Computed values

The (110) surface plane of CrW3V4 (P4/mmm) (t_film = 4.3 Å) was studied in HSE06, where its calculated bandgap energy equals 0.00 eV.